[DFT (r2SCAN)] Y4AgAl3 [Pmmm]: ρ(300 K) = 57 μΩ-cm
[DFT (PBEsol)] Nb2Al3 [P4/m], in the unit cell of Zr2Al3: ρ(300 K) = 53 μΩ-cm
[DFT (r2SCAN)] Ca3ZnAg2 [P4/mmm]: ρ(300 K) = 17 μΩ-cm
[DFT (PBEsol)] face-centered cubic aluminum: ρ(300 K) = 2 μΩ-cm; vs experimental value: resistivity = 2.655 μΩ cm (293 K, 99.996% purity)
[DFT (PBEsol)] Ta3Ge4Si2 [C222]: ρ(300 K) = 46 μΩ-cm
[DFT (PBEsol)] NbAgIn2 [P4/mmm]: ρ(300 K) = 11 μΩ-cm
[DFT (r2SCAN)] Ti3Ru4Al [Pmmm]: ρ(300 K) = 8 μΩ-cm
[DFT (r2SCAN)] SrMg2Y [Fm-3m]: ρ(300 K) = 29 μΩ-cm
[DFT (r2SCAN)] Zn3Ag [Cmmm]: ρ(300 K) = 6 μΩ-cm
[DFT (r2SCAN)] TiAl2 [P63/mmc], in the unit cell of ScAl2 (remark: doubtful): ρ(300 K) = 49 μΩ-cm
[DFT (r2SCAN)] Zr3NbSi4 [Pm]: ρ(300 K) = 33 μΩ-cm
[DFT (PBEsol)] Mg2AuAg [I-4m2]: ρ(300 K) = 5 μΩ-cm